Calculations on the TS geometry for migration of atomic fluorine into the Ti5Si3(0001) surface terminated by both Si and Ti (the weakest-bound atom of a 4.2 F atoms/nm² adlayer (2 per cell), others kept on the surface, between its most stable site within 2.15 Å below the surface and that 2.15–4.3 Å deep) with rev-vdW-DF2 yield a signed vertical distance of F above the clean slab's top atoms of -2.44 angstrom, a shortest F–Ti distance of 1.99 angstrom, a distance from F to its nearest F neighbor in the adlayer of 3.48 angstrom and a partial charge on F from Bader analysis of -0.86 e.
With r2SCAN-D4//ωB97X-D3(BJ), we obtain for the product complex of the gas-phase ligand exchange Ru(CH2CHCH2)2(cod) + Si2H6 → RuH(CH2CHCH2)(cod) + CH2CHCH2SiH2SiH3 (singlet; cod: 1,5-cyclooctadiene) (remark: not checked against measurements) a ΔH_298 with respect to the isolated reactants of -23.1 kJ mol⁻¹.
With DD-RSH-CAM, we obtain for chromium in an interstitial position in rhombohedral YOF (remark: a lower state may be missing; this method missed its lab check on levels) a zero-phonon line energy E_ZPL for capture of an electron by the defect with charge +3 of 5.17 eV, a reorganization energy for electron capture by the q = +3 defect of 2.87 eV, a PL peak position for radiative electron capture by the +3 charge state of 2.29 eV and a spectral width of the emission at T = 300 K (e⁻ capture, initial q = +3) of 1.04 eV.
With r2SCAN+rVV10, we obtain for the reaction P-O + CH3OH → P-OCH3 + H-O of one molecule with one P-O bond in P-doped amorphous SiO2 (PSG) with eight Si atoms for every P atom (simulation cell Si32P4O74) (reactant complex, one 1.59 Å P–O bond chosen for a low-energy product, attacked P bonded to 4 O, leaving O bonded to 2 P at 132° to the reacting bond) (remark: the glass is a bond-switching model) a P–O distance for the scissile bond (attacked to departing atom) of 1.59 angstrom, a distance from the molecule-derived O to the attacked P site of 3.64 angstrom, an interatomic distance between the reacting molecule's O and the migrating H of 0.98 angstrom and a distance between the leaving-group oxygen and the transferring hydrogen of 3.39 angstrom.
With DD-PBE0 on HSE06 geometries, we obtain for a germanium-on-phosphorus substitution in InP (charge 0, spin 1/2, about C1 symmetry, nucleus: In with 3 P at 2.56 to 2.58 Å and 1 Ge at 2.58 Å, 2.58 Å from the atom with the most spin) (remark: sensitive to the k-mesh) a net spin within the atom's Voronoi cell of 0.005 electrons.
Calculations on initially clean Ru(10-10) after adsorption of 13.1 I atoms per nm² (simulation cell with a 0.92 nm² cross-section parallel to the surface) with r2SCAN+rVV10 (remark: a rebuilt layer, which a real surface needn't reach; its electronic state is in doubt; r2SCAN+rVV10's magnetism here may be an artefact) yield a mean QTAIM (Bader) atomic charge in the starting surface, surface Ru subsequently bonded to 2 added I of -0.04 e, a mean net atomic charge (Bader) after modification, surface Ru with 2 added I neighbors of 0.06 e, an initial mean bond distance to back-bonded Ru neighbors, intact bonds, for surface Ru that takes up 2 added I of 2.624 angstrom and a mean bond distance from surface Ru carrying 2 added I to its back-bonded Ru neighbours, intact bonds, after modification of 2.648 angstrom.
With DFT (PBEsol), we obtain for sulfur in an interstitial position in β-SiC (in the lowest-energy configuration along its migration path) (remark: depends on the cell's size; not checked against measurements) a P_min (q = 0), lowest principal value of the elastic dipole tensor P_ij (P > 0 for expansion) of 8.5 eV, a P_2 (q = 0), elastic dipole tensor eigenvalue with P_1 ≤ P_2 ≤ P_3 (positive for expansion) of 15.3 eV and a largest principal value of the elastic dipole tensor in charge state 0 (positive for lattice expansion) of 48.6 eV.
Calculations on iron in an interstitial position in wurtzite BeO with r2SCAN with HSE06 band edges (remark: a lower state may be missing; not converged with the cell's size; less sure for a partly filled d or f shell; a charge may not be stable; an unsure finite-size correction; the host's gap may be too narrow) yield a charge-state transition level (2-/4-) referenced to the VBM of 9.39 eV and a charge-state transition level (2-/4-) under the CBM of 0.17 eV.
With r2SCAN+rVV10, we obtain for a free-standing (100) film of 6 cation layers cut from polar orthorhombic (Pca21) Hf0.5Zr0.5O2 (polar axis c, Hf and Zr in alternate planes, 1×2 cell, bare, doped with 1 Ce for Hf per 51 Å² cell, dopants in the middle layers) (remark: not checked against measurements; the k-mesh can miss a band edge) an IP (face with the higher vacuum level prior to doping) of 7.58 eV, an IE at the face with the lower vacuum level in the undoped film of 7.34 eV, an E_A at the face with the higher vacuum level prior to doping of 5.72 eV, an electron affinity on the side that had the lower vacuum level in the undoped film of 5.48 eV and a calculated band gap (counting any surface states) of 1.86 eV.
With HSE06-D3(BJ)//r2SCAN+rVV10, we obtain for the etch step *AlF2 + *O + HF(g) + H2O(g) → *AlF2-F + *O-H + H2O(g) (HF splitting its H-F bond over AlF2 and O, with H2O as the proton's relay) on fluorinated α-Al2O3(0001), with 5.1 terminal F and 5.1 bridging F per nm² (1.37 nm² cell) a calculated E_g of the thin slab before reaction, surface states included of 7.61 eV, a slab valence band maximum (VBM) including surface states, relative to vacuum, before reaction of -11.20 eV and a position of the slab's lowest empty level prior to reaction, with the vacuum level set to zero of -3.60 eV.
Calculations on an F atom (in F6Mo; bonded to Mo, and to Ga of the surface; accepting an H bond from O; one of 2 alike) of reacted MoF6 (split into F5MoO (with O from the slab, on Ga) and F (on Ga)) on β-phase Ga2O3 (010) facet with a hydroxyl layer of 5.8 terminally bound and 5.8 bridge-bonded OH per nm² (θ = 0.73 nm⁻²) with PBEsol ΔSCF on r2SCAN+rVV10 geometries (remark: not checked against measurements; other products may be lower) yield a F 1s binding energy shift relative to F bonded to Mo in gas-phase MoF6 of -3.44 eV.
Calculations on interstitial W in monoclinic HfO2 (space group P21/c) (net spin 1 μB at charge +5 and 0 μB at charge +4) with hybrid DFT (HSE06) (remark: the spin is unsure; an unsure charge correction; such values missed their lab check) yield a spectral width of the emission at T = 0 K (e⁻ capture, initial q = +5) of 0.49 eV.
Calculations on a surface N atom (bonded to 2 Si, and to Pt of the adsorbate; 0.1 Å below the adsorbate-free surface's top heavy atom) beside intact adsorbed Pt(MeCp)Me3 on bare β-Si3N4(0001) (coverage 0.67 per nm²) with r2SCAN ΔSCF on r2SCAN+rVV10 geometries (remark: its lab check passed, but had no case like this; the surface is metastable, as it has a lower form; partly dissociated, with a bond stretched by over 18%; at best metastable, as a reacted form is lower) yield an E_B(N 1s) (adsorbate-free surface E_vac = 0, calibrated to one experimental line) of 401.73 eV, a XPS chemical shift of N 1s from the substrate component of -0.91 eV, a ΔBE_initial(N 1s) vs. substrate peak of -0.47 eV and a final-state component of the N 1s CLS (referenced to the substrate line) of -0.44 eV.
Calculations on polar o-ZrO2 co-doped with cation-site La (6.25%) and anion-site H (3.12%) (zero external stress, single Zr30La2O62H2 SQS cell, concerted ferroelectric switching via tetragonal geometry) with r2SCAN+rVV10 yield a volume per cation site at the transition state of 34.64 Å3 and a calculated band gap (at the transition state) of 4.43 eV.
With RPBE on rescaled r2SCAN geometries, we obtain for (100) cleavage with As replacing Mo atoms at the fracture plane in Mo (space group Im-3m) (Γ_As = 2.52 nm⁻² (1 per 4 primitive 2D cells), cell charge q = 0, cleaved between atomic planes spaced by 1.58 Å) (remark: the same calculation in r2SCAN missed its lab check; may be of another magnetic state) a relaxed ΔW_sep per As atom (bulk-to-surface E_seg, negative if embrittling) of -2.37 eV and a relative change in relaxed work of separation with respect to the pure crystal of -15.8 %.
Calculations on cyclo[C(CH3)(O)CHCHCHCH]* → CH3C(O)CHCHCHCH* on Pt(111) with optB88-vdW//rev-vdW-DF2 (remark: the same calculation in rev-vdW-DF2 missed its lab check) yield a barrier height from the adsorbed reactant to the transition state of 0.82 eV.
Calculations on an In atom (bonded to 5 O; 3.37 Å from the defect) at an O vacancy holding one H (charge +1; as H on metal; the missing O was bonded to 2 In and 1 Zn; nearest metals Zn at 1.9 Å, In at 2.2 Å, In at 2.5 Å, Zn at 3.2 Å and In at 3.2 Å) in amorphous In-Zn oxide (In:Zn = 5:1) with DFT (r2SCAN) (remark: such values missed their lab check, which had only other elements; a learned potential made the glass) yield a quadrupole coupling constant C_Q of ¹¹⁵In of -217 MHz and an asymmetry η_Q of the quadrupole coupling tensor of 0.72.
With LAK ΔSCF on r2SCAN geometries, we obtain for an O atom (neighbours Zn at 1.87 Å (which has 3 O), Zn at 2.02 Å (4 O), Zn at 2.08 Å (4 O), In at 2.26 Å (5 O); 1.49 Å from the defect) at an O vacancy (charge +2; the missing O was bonded to 1 In and 3 Zn; nearest metals Zn at 2.1 Å, Zn at 2.1 Å, In at 2.5 Å, Zn at 2.8 Å and In at 3.3 Å) in amorphous In-Zn-O with In:Zn = 1:3 (remark: not checked against measurements; a learned potential made the glass; without the cell's charged background, about 0.2 eV higher per unit of positive charge) an O 1s core-level shift (CLS) from the mean O binding energy in the pristine film of 1.09 eV.
Calculations on a Zn atom (neighbours O at 1.99, 2.02 and 2.04 Å; H at 1.71 Å; nearest metal Zn at 2.90 Å; 1.71 Å from the defect) at an O vacancy with one H 3.0 Å away (charge 0; as H on metal; the missing O was bonded to 2 Ga and 2 Zn; the metals nearest to the vacant site are Ga at 1.9 Å, Zn at 2.1 Å, Ga at 2.1 Å, Zn at 3.2 Å and Ga at 3.2 Å) in amorphous Ga-Zn oxide (Ga:Zn = 2:1) with HSE06 on r2SCAN geometries (remark: a learned potential made the glass; this form is never the stable one in HSE06) yield an atomic s spin population ρ_s in the PAW sphere of 0.011 electrons, an on-site p spin magnetisation within the PAW radius of 0.011 electrons and a d-orbital spin population in the atom's PAW sphere of 0.004 electrons.
With PBEsol on r2SCAN+rVV10 geometries, we obtain for a short-circuited TiN(111)/AlN(0001)/TiN(111) capacitor with a wurtzite film and Ti-terminated electrodes (8 cation planes thick, rock-salt TiN strained to fit the film, abrupt single-domain model, with 1 N added for each outermost cation at its top interface, polarized toward the top interface) (remark: not checked against measurements; includes any change in the interface's reconstruction) an uncorrected reaction energy for N uptake by the stoichiometric interface from N2 at 0 K of -2.56 eV per N added.
Calculations on BeSe (space group F-43m) (fully relaxed (111)[11-2] shear deformation) with DFT (r2SCAN) yield a true shear stress τ at γ = 21% of 6.80 GPa, a true shear stress τ at γ = 24.5% of 7.44 GPa, a true shear stress τ at γ = 28% of 7.98 GPa, a true shear stress τ at γ = 31.5% of 8.45 GPa, a true shear stress τ at γ = 35% of 8.87 GPa and a true shear stress τ at γ = 38.5% of 9.25 GPa.
Calculations on a surface Zn atom (bonded to 2 F and O, and to Cl of the adsorbate; 1.2 Å below the adsorbate-free surface's top heavy atom) beside reacted ZrCl4 (split into Cl3F2Zr (with F2 from the slab, on O and Zn) and Cl (on Zn)) on fluorinated wurtzite-phase ZnO(10-10) carrying 11.9 F/nm² (θ = 0.75 nm⁻²) with r2SCAN+rVV10 (remark: the surface is metastable, as it has a lower form; other products may be lower) yield a smallest bonded Zn–F distance of 1.93 angstrom, a maximum Zn–F bond length of 2.09 angstrom, a Zn–O bond length of 2.03 angstrom and a Zn–Cl bond length to the adsorbate of 2.30 angstrom.
Calculations on an O atom (bonded to 1 In, 1 Ga and 1 Zn; 2.73 Å from the defect) at interstitial H (charge -1; as a hydroxyl; nearest metals Ga at 2.3 Å, Zn at 2.4 Å, In at 2.7 Å, Zn at 2.8 Å and In at 2.9 Å) in amorphous InGaZnO_x (In/Ga/Zn molar ratio 5/1/3) with LAK on r2SCAN geometries (remark: such values missed their lab check; a learned potential made the glass; it may ionize in a larger cell; metals trap two of the electrons, and in HSE06 such forms are almost never as stable as charge +1; includes a lasting rearrangement of the glass) yield a ¹⁷O QCC (C_Q) of 5.02 MHz.
With HSE06-D3//r2SCAN+rVV10, we obtain for SiHCl3 adsorbed on fluorinated rutile TiO2(110), with 5.2 terminal F and 5.2 bridging F per nm² (coverage 0.87 per nm², reacted: split into SiCl3 (on O) and H (on O), 1 Si-H bond opened) (remark: not checked against measurements; electrons probably enter the slab's conduction band, so it's sensitive to the cell and method; depends on the slab's thickness; the surface is metastable, as it has a lower form; other products may be lower) a reactive chemisorption energy, gas-phase reference (negative = exothermic) of -1.56 eV.